DFT results

## baddeleyite (zirconia), N_{O}–N_{O}, charge +1, spin 1/2, on the O site with 3 Zr at a mean 2.09 Å and the O site with 3 Zr at a mean 2.09 Å, about C1 symmetry, nucleus: Zr with 6 O at 2.09 to 2.27 Å and 1 N at 2.22 Å, 3.03 Å from the atom with the most spin
HSE results
⁹¹Zr nuclear quadrupole coupling constant (NQCC): -28.8 MHz
asymmetry parameter of the electric-field-gradient (EFG) tensor: 0.32
site spin magnetisation (Voronoi-cell integration): 0.037 electrons
atomic s spin population ρs (PAW sphere): 0.011 electrons
p-projected spin magnetization within the atom's PAW sphere: 0.003 electrons
integrated d spin density inside the atomic PAW sphere: 0.025 electrons

## HZO (HfZrO4) (space group Pc, No. 7), W_{Hf}–La_{Zr}, polar orthorhombic phase, Hf and Zr in alternate (001) planes, charge -2, spin 3/2, about C1 symmetry, nucleus: Zr with 7 O at 2.05 to 2.22 Å, 3.48 Å from the atom with the most spin
PBEsol on HSE06 geometries results
remark: not checked against measurements
⁹¹Zr nuclear quadrupole coupling constant (NQCC): 30.3 MHz